{"compound": "SnYCu", "space_group": "P63mc, no. 186", "method": "HSE06", "remark": "without LO-TO splitting", "maximum zone-center phonon frequency (no LO-TO splitting) [cm⁻¹]": 197}
{"compound": "Al2Cu2SeSTe2", "space_group": "C2, no. 5", "system": "ε_[010] = +3%, uniaxial", "method": "optB88-vdW", "average volume per atom [A^3/atom]": 24.5}
{"compound": "Zr2Mo3Ir", "space_group": "R-3m", "system": "+3% shear strain between [11-20] and [1-100]", "method": "r²SCAN+SOC", "computed band-gap energy [eV]": 0.00}
{"compound": "CaSrSb2O4Cl2", "space_group": "Amm2, no. 38", "method": "HISS+SOC", "average volume per atom [A^3/atom]": 17.8}